Computed values

Compound	Case	Theory	Remark	Coverage-averaged reaction energy, 0 → this coverage [eV]
H-capped 4H-SiC(000-1) with 9.2 H per nm² swapped for F (one H on every top C before exchange)	reaction H(surface) + 1/2 F2(g) → F(surface) + 1/2 H2(g), 0.98 nm² cell	r2SCAN+rVV10	this method missed its lab check on metals; a rebuilt layer, which a real surface needn't reach; on the hexagonally stacked one of this polytype's two terraces; this coverage is unstable against its neighbours, or a lower structure was missed	-2.51